Calculations on electrons in HfP2 (space group Pnma) with HSE06 with spin–orbit coupling yield a S (600 K, doping 1e+20 cm⁻³) of 1 μV K⁻¹.
Calculations on BaSr3In2 (space group Pmc2_1) with DFT (r2SCAN) yield a principal EFG component Vzz at the Ba site of 6.00 ×10²¹ V/m², a (Vxx − Vyy)/Vzz at the Ba site of 0.47, a Ba NQCC (absolute value) of 34.2 MHz and a highest Ba NQR frequency of 17.7 MHz.
Calculations on Ba7Mg2Au2 (space group Cmmm) with DFT (r2SCAN) yield an Au NQCC (absolute value) of 227 MHz and a highest Au NQR frequency of 113 MHz.
Calculations on low-temperature monoclinic BaBiO3 (space group P2_1/c) with HSE06 with spin–orbit coupling yield an intrinsic thermopower along the third most conductive direction at 300 K of -740 μV K⁻¹.